Crystal & Symmetry & Case & Method & Mean atomic volume [Å³ per atom] \\
\hline
FeW & P4/mmm, no. 123 & superlattice, 3/3 stacking & PBEsol & 13 \\
ordered In0.25Ga0.75As & Pmm2, no. 25 & - & PBE+D4 & 24 \\
TiSnO4 & Pmma, no. 51 & superlattice, 2/2 stacking & rigid-ion Morse (force field) & 12 \\
ordered Mo0.5W0.5Se1.5Te0.5 & P3m1, no. 156 & superlattice, 2/2 stacking & PBE+D3(BJ) & 21 \\